Calculated properties

Compound  Case  Functional  Remark  1σ spread of the initial-state O 1s core-level shift over 34 defect sites, each averaged over all O within 4 Å of the defect, referenced to the same atoms without the defect [eV]
a-InGaZnO (In:Ga:Zn = 2:1:1)  O vacancy (charge +2)  r²SCAN  not checked against measurements; a learned potential made the glass; with the core hole its sign may differ; some sites aren't minima in HSE06; some sites include a lasting rearrangement of the glass  0.14